DFT results

DFT-HSE06 run on F-doped amorphous In-Zn-O (one F_O, In:Zn = 1:2), Zn–O bond distances of 1.86, 1.90 and 1.90 Å at this oxygen site before the defect is introduced (remark: a learned potential made the glass; not checked against measurements; one site in one model) finished: Fermi level, counted upwards from the conduction band minimum, at which the ion takes two electrons and parts into a neutral O vacancy and a distant ion (charge +1) = 0.45 eV
HSE06 (relaxed in HSE06) run on F on O's site in amorphous InGaZnO4, at an O site originally bonded to Ga at 1.92 Å, Zn at 2.00 Å, Ga at 2.11 Å, In at 2.25 Å (remark: a learned potential made the glass; not checked against measurements; one site in one model) finished: Fermi level, counted upwards from the conduction band minimum, at which the ion takes two electrons and parts into a neutral O vacancy and a distant ion (charge +1) = 0.83 eV
HISS run on chlorine-on-oxygen substitutional defect in amorphous indium-gallium-zinc oxide (In:Ga:Zn molar ratio of 10:1:1), oxygen position formerly bound to one gallium (1.86 Å) and three indium atoms (2.18, 2.24, 2.28 Å) (remark: a learned potential made the glass; not checked against measurements; one site in one model; includes a lasting rearrangement of the glass) finished: Fermi level, counted upwards from the conduction band minimum, at which the ion takes two electrons and parts into a neutral O vacancy and a distant ion (charge +1) = 0.41 eV
HISS run on F-doped amorphous Ga-Zn-O (one F_O, Ga:Zn = 5:1), Ga–O bond distances of 1.83, 1.84 and 1.92 Å at this oxygen site before the defect is introduced (remark: a learned potential made the glass; not checked against measurements; one site in one model; includes a lasting rearrangement of the glass) finished: Fermi level, counted upwards from the conduction band minimum, at which the ion takes two electrons and parts into a neutral O vacancy and a distant ion (charge +1) = -1.05 eV